Computed values

Compound, Symmetry, Case, Theory, Remark, Result
Y2ScInN4, Pmmm, -, r²SCAN, -, minimum optical phonon frequency ω_min at the Γ point (imaginary modes negative) 54.56 cm⁻¹
BaOsO₃, Pm3̄m, -, HSE, -, minimum optical phonon frequency ω_min at the Γ point (imaginary modes negative) 127.0 cm⁻¹
SrZrPd₂, P4/mmm, -0.5% equibiaxial strain in (001), HSE, -, minimum optical phonon frequency ω_min at the Γ point (imaginary modes negative) 60.72 cm⁻¹
ordered LiBa₀.₅Ca₀.₅Sb, P3̄m1, -, GGA-PBEsol, -, "minimum optical phonon frequency ω_min at the Γ point (imaginary modes negative) 71.88 cm⁻¹; mean phonon thermal conductivity κph at a temperature of 300 K 2.067 W/mK; κph(300 K) perpendicular to the c axis 2.344 W/mK; c-axis phonon thermal conductivity κph at T = 300 K 1.512 W/mK; κl,avg (300 K, no isotope scattering) 2.089 W/mK"
NaAlS₂, I4̄2d, -, DFT-LDA, -, minimum optical phonon frequency ω_min at the Γ point (imaginary modes negative) 95.11 cm⁻¹
AgInGeSe₄, I4̄, -, DFT-LDA, -, minimum optical phonon frequency ω_min at the Γ point (imaginary modes negative) 52.04 cm⁻¹
WRu₂Ni, P4/mmm, [001] axis strained uniaxially by -1%, GGA-PBEsol, -, minimum optical phonon frequency ω_min at the Γ point (imaginary modes negative) 121.8 cm⁻¹
CsAsH2, Cm, -, r²SCAN, -, minimum optical phonon frequency ω_min at the Γ point (imaginary modes negative) -104.2 cm⁻¹
boron monoselenide (BSe), Fmm2, -, rev-vdW-DF2, -, minimum optical phonon frequency ω_min at the Γ point (imaginary modes negative) 117.4 cm⁻¹
BaHfN₂, I4̄2d, -, GGA-PBEsol, -, minimum optical phonon frequency ω_min at the Γ point (imaginary modes negative) 92.72 cm⁻¹; mean electronic dielectric constant ε∞ 6.529; polarization-averaged long-wavelength refractive index 2.555; optical birefringence (extraordinary minus ordinary) -0.126
BaIrSiO₆, P312, -, r²SCAN, -, minimum optical phonon frequency ω_min at the Γ point (imaginary modes negative) 88.55 cm⁻¹
ZnAl₅, P1̄, -, MACE-MPA-0 (machine-learned potential), doubtful, minimum optical phonon frequency ω_min at the Γ point (imaginary modes negative) 77.38 cm⁻¹